{"compound": "a-InGaZnO₄ (cooling rate 270 K/ps)", "system": "Ga atom (bonded to 4 O; 3.58 Å from the defect) at an O vacancy (charge 0; the missing O was bonded to 1 In, 1 Ga and 1 Zn; nearest metals Ga at 1.6 Å, In at 2.4 Å, Zn at 2.5 Å, Zn at 2.8 Å and In at 3.0 Å)", "method": "LAK on r2SCAN geometries", "remark": "such values missed their lab check; a learned potential made the glass; it may ionize in a larger cell", "⁷¹Ga quadrupolar coupling constant C_Q [MHz]": 22.5}